DFT results

[r²SCAN] Cu2CdGeSe2Te2 in C2, Fe substituting for Ge, 1 in 4: ΔE_sub = 0.27 eV
[HSE] tetragonal yttrium sulfide fluoride, As_S, 1 out of 8: ΔE_sub = 3.38 eV
[r²SCAN] orthorhombic CdZn3S3Se in #28, In_Cd, 1 out of 4: ΔE_sub = 1.52 eV
[r²SCAN] t-lanthanum orthoniobate, Rh_Nb, 1 out of 8: ΔE_sub = 9.77 eV